Calculated properties

[HSE06 on r2SCAN geometries] low-density a-InGaZnO4 (ρ = 5.24 g/cm³), O atom (neighbours Zn at 2.02 Å (which has 4 O), In at 2.07 Å (6 O), Zn at 2.14 Å (5 O), In at 2.18 Å (4 O); 5.28 Å from the defect) at an O vacancy holding one H (charge 0; as H on metal; the missing O was bonded to 2 Ga and 1 Zn; nearest metals Ga at 1.7 Å, Zn at 2.0 Å, Ga at 2.3 Å, Zn at 3.0 Å and Zn at 3.4 Å) (remark: not checked against measurements; a learned potential made the glass; it may ionize in a larger cell; this form is never the stable one in HSE06): isotropic hyperfine interaction constant of the ¹⁷O nucleus = -70.7 MHz, smallest-magnitude principal value of the ¹⁷O hyperfine tensor = -56.0 MHz, ¹⁷O HFC tensor principal value of intermediate magnitude = -56.1 MHz, ¹⁷O HFC tensor principal value of greatest magnitude = -99.9 MHz